First-principles data

When BiTeCl in P3m1 (gap: HSE06, wavelength: 589, thickness: 500) is calculated with r2SCAN+D4, the computed Kane energy at the minimum direct band gap is 0.68 eV.
We ran r2SCAN+rVV10 on ZnIn2S4 in Pc (gap: HSE06, wavelength: 589, thickness: 500) and found that its computed Kane energy at the minimum direct band gap is 2.56 eV.
We ran r2SCAN+D4 on SbBr4Cl in P-1 (gap: HSE06, wavelength: 589, thickness: 500) and found that its computed Kane energy at the minimum direct band gap is 0.35 eV.
When BaHg(CO3)2 in P21/c (gap: HSE06, wavelength: 589, thickness: 500) is calculated with DFT-r2SCAN, the computed Kane energy at the minimum direct band gap is 0.01 eV.
We ran DFT-r2SCAN on Cs2KMoF6 in Fm-3m (gap: HSE06, wavelength: 589, thickness: 500) and found that its computed Kane energy at the minimum direct band gap is 0.00 eV.
We ran r2SCAN+rVV10 on Cs2CuVS4 in Fddd (gap: HSE06, wavelength: 589, thickness: 500) and found that its computed Kane energy at the minimum direct band gap is 0.02 eV.
When LiAl(SO4)2 in P-4 (gap: HSE06, wavelength: 589, thickness: 500) is calculated with DFT-r2SCAN, the computed Kane energy at the minimum direct band gap is 0.00 eV.
When Lu2TaO4(AsO4) in I-4 (gap: HSE06, wavelength: 589, thickness: 500) is calculated with DFT-r2SCAN, the computed Kane energy at the minimum direct band gap is 1.66 eV.